Simulation summary

polar orthorhombic hafnium(IV) oxide (space group Pca2_1, #29), C_O–Va_O, charge +1, spin 1/2, on the O site with 4 Hf at a mean 2.18 Å and the O site with 4 Hf at a mean 2.18 Å, about C1 symmetry, nucleus: Hf with 6 O at 1.99 to 2.84 Å and 1 C at 2.15 Å, 2.15 Å from the atom with the most spin by hybrid DFT (HSE06) (remark: this charge is never the stable one; the electron may be partly the host's own; the isotropic part lacks core polarization) -> ¹⁷⁷Hf A-tensor eigenvalue of smallest magnitude -13.2 MHz, hafnium-177 hyperfine interaction tensor eigenvalue with the middle absolute value -14.4 MHz, ¹⁷⁷Hf principal hyperfine coupling constant (largest in magnitude) -15.9 MHz